1. NbN (space group Fm-3m), pulled along [111] under a steady isostatic pressure of 8 GPa, otherwise free to deform, stress and strain zeroed after pressurization: DFT (r2SCAN) (remark: in r2SCAN the structure is unstable, or nearly so, even before it's strained) strain enthalpy at 25% tensile strain 368.5 meV per atom, strain enthalpy at 27.5% tensile strain 458.4 meV per atom, strain enthalpy at 30% tensile strain 558.5 meV per atom, strain enthalpy at 32.5% tensile strain 668.0 meV per atom, strain enthalpy at 35% tensile strain 786.7 meV per atom, strain enthalpy at 37.5% tensile strain 913.6 meV per atom
2. InP (space group F-43m), interstitial Cu at the core of the pure-edge Lomer dislocation with P core atoms, Burgers vector 1/2⟨110⟩, line along ⟨110⟩, glide plane (001), core structure: 5/7 ring, one defect per 16.7 Å of line: DFT (r2SCAN) (remark: the crystal between the cell's cores is strongly sheared) shortest bond length of Cu at the dislocation core in the +1 charge state 2.31 Å, Löwdin Q(Cu), core site, charge state +1 0.81 e, distance from the dislocation core center to the most stable site, q = +1 13.9 Å, excess Voronoi volume of its most stable site in the clean dislocation core, for charge state +1 0.5 %
3. germanium-doped BP (F-43m) with a dopant concentration of 6.7×10²⁰ atoms/cm³ (1.56% of the boron replaced), neutral dopants on a regular lattice, r2SCAN cell of the dopant-free crystal, SOC off: DFT (r2SCAN) (remark: not checked against measurements) valence-band shift ΔE_v relative to the undoped crystal, aligned at the host cores -0.018 eV, spectral weight retained by the valence band edge 99 %, fraction of the valence band edge state on germanium 0.9 %, ΔE_CBM (doped minus undoped, host cores aligned) -0.070 eV, spectral weight retained by the conduction band edge 98 %, CBM weight on Ge 2.7 %
4. amorphous In-Ga-Zn oxide (In:Ga:Zn = 1:3:6), O atom (bonded to 1 In, 1 Ga and 1 Zn; 3.75 Å from the defect) at interstitial H (charge -1; as a hydroxyl; nearest metals Zn at 2.5 Å, Zn at 2.6 Å, In at 2.7 Å, In at 2.8 Å and In at 3.1 Å): HSE06 on r2SCAN geometries (remark: such values missed their lab check; a learned potential made the glass; metals trap two of the electrons, and in HSE06 such forms are almost never as stable as charge +1) C_Q(¹⁷O) 5.25 MHz
5. interfacial H at coincident Cu(111)/w-AlN(0001) (Al-terminated), one solute atom per 0.72 nm², with AlN strained -2.2% and -2.2% to fit a 13:9 surface-cell match at 13.9° rotation: RPBE (remark: not checked against measurements; an idealized interface, with no sites tried inside the AlN) minimum segregation energy over all sites, relative to an interstitial site in bulk Cu (negative if bound) -0.34 eV
6. one sulfur atom introduced into the amorphous Ta2N structure, averaged over amorphous models, bottleneck saddle of the minimum-barrier percolation path: DFT (r2SCAN) (remark: a learned potential made the glass) d_NN of S 2.28 Å, CN of S 6
7. t-Hf0.5Zr0.5O2:Pr (P42/nmc) with 12.5% Pr on the cation sublattice and 3.12% charge-compensating V_O on the O sublattice, zero pressure, one Hf14Zr14Pr4O62 SQS: DFT-LDA (remark: not checked against measurements) shortest lattice parameter of the pseudocubic cell 5.085 Å, median of the three pseudocubic lattice parameters 5.089 Å, pseudocubic long-axis length 5.115 Å
8. 4H-SiC, Cr interstitial, 4H polytype, charge +1, 1 unpaired electron, no free-carrier scattering, direction-averaged: r2SCAN + T-matrix and Boltzmann transport (remark: this method missed its lab check on dopants that give free carriers; the defect's scattering is probably a little low; leaves out scattering by the defect's spin or reorientation) lattice thermal conductivity at room temperature for a defect concentration of 1 × 10¹⁷ cm⁻³ 428 W m⁻¹ K⁻¹, 300 K lattice thermal conductivity at a defect density of 1E18 cm-3 422 W m⁻¹ K⁻¹, lattice thermal conductivity κ_l (300 K, 1e19 defects/cm³) 374 W m⁻¹ K⁻¹, phonon thermal conductivity at room temperature and a defect density of 1 × 10²⁰ cm⁻³ 225 W m⁻¹ K⁻¹, lattice thermal conductivity at room temperature for a defect concentration of 1 × 10²¹ cm⁻³ 91.0 W m⁻¹ K⁻¹
9. single C atom on a freestanding 1H-WS2 monolayer with one S vacancy in the top surface: RPBE-D3(0) on r2SCAN+rVV10 geometries (remark: r2SCAN+rVV10 missed the one such barrier measured; bonds of the sheet break open; partly strain, at r2SCAN+rVV10's lattice constant) energy at the highest point of the path through the sheet, relative to an adatom on the pristine sheet 0.05 eV
10. GaP (F-43m) with Tl on 3.12% of the Ga sites (7.7×10²⁰ cm⁻³), periodic array of neutral dopants, at the undoped r2SCAN lattice, no spin-orbit coupling: TASK on r2SCAN geometries (remark: not checked against measurements) conduction band velocity renormalization v/v_undoped at the nominal Fermi level for one electron per dopant (corrected for Brillouin-zone folding) 0.97, conduction-band spectral weight after unfolding, at the energy one electron per impurity atom would reach 87 %, proportion of conduction-band wavefunction weight on Tl sites at E_F assuming one electron per dopant 6.7 %, projected weight of the undoped conduction band on the atom to be replaced, at the level one electron per dopant would reach 1.9 %
11. short-circuited Zr(0001)/Pca2_1-ZrO2(001)/Zr(0001) heterostructure, 8-cation-layer monodomain film, sharp interfaces, hcp Zr electrodes strained to the film lattice, P referenced to cubic fluorite: RPBE on r2SCAN+rVV10 geometries (remark: not checked against measurements; the electrode is strained by up to 6.2%; an electrode reconstructed) out-of-plane electric field E_z inside the film (negative if antiparallel to P) -0.8 MV/cm
12. otherwise H-covered Si(001)-2×1 with rebonded SB steps, reaction GeH3Cl(g) → GeH3* + Cl* (dissociative adsorption) at two neighbouring rebonded atoms at a step's foot (bare Si and bare Si), 4.73 nm² cell: r2SCAN+rVV10 R(Ge-Si) in the transition-state geometry, new bond 3.25 Å, R(Cl-Si) in the transition-state geometry, new bond 2.28 Å, transition-state interatomic distance of the Ge–Cl bond broken in the reaction 2.40 Å, lower bound on the imaginary frequency of the transition state 181 cm⁻¹